DFT results

We ran PBEsol on orthorhombic Ta6W5Ru (space group Immm) and found that its N(E) within ~0.4 eV of E_F is 0.548 states/eV per atom, its Hill-averaged shear modulus G_H is 110.9 GPa, its Young's modulus (Voigt–Reuss–Hill average) is 292.3 GPa, its Poisson's ratio (Voigt–Reuss–Hill average) is 0.318, its polycrystalline P-wave velocity is 4.824 km/s and its transverse wave speed c_T in a polycrystalline solid is 2.493 km/s.
When tetragonal CoNiIr2 (space group P4/mmm) is calculated with r2SCAN, the net magnetization is 1.0 μB per atom.
We ran r2SCAN+D3(BJ) on orthorhombic Ag3Cl4F2 (space group Imm2) and found that its volume per atom is 21 Å³ per atom.
When Ge_Si (5-fold site) in tetragonal SrCuSi3 (space group I4mm) (1 out of 27) is calculated with MACE-MPA-0 (machine-learned potential), the substitution energy E_sub is -0.1 eV.
We ran r2SCAN-L on As_Sb^× (next to 1 Al and 3 Ga) in orthorhombic Ga5Al2As3Sb4 (space group Imm2) (28-atom simulation cell, with respect to the elemental phases) (remark: doubtful: it includes the strain energy of another functional's geometry) and found that its formation energy is -0.4 eV.
We ran HSEsol on a monoclinic Pb3Se2Te(110) slab (space group P2/m) (film 3.8 angstroms in thickness) and found that its calculated E_g is 0.8 eV.
When Ni_Cu^× in orthorhombic Ni5CuGe2 (space group Pbam) (32-atom simulation cell, with respect to the elemental phases) is calculated with PET-OMat-S (machine-learned potential), the formation energy is -0.4 eV.
When C_N (site 2 of 2) in trigonal TaWN (space group P31m) (1 out of 9) is calculated with HSE06, the substitution energy E_sub is 0.4 eV.